Formula	Space group	Case	Method	Length of the most stretched Ag–Ag bond at 0% shear strain [angstrom]	Length of the most stretched Ag–Ag bond at 1.4% shear strain [angstrom]	Length of the most stretched Ag–Ag bond at 3.5% shear strain [angstrom]	Length of the most stretched Ag–Ag bond at 7% shear strain [angstrom]	Length of the most stretched Ag–Ag bond at 10.5% shear strain [angstrom]
Ag	Fm3̄m, cubic	sheared along [1̄1̄2] on (111), cell otherwise free to relax	r²SCAN	2.903	2.912	2.927	2.958	2.996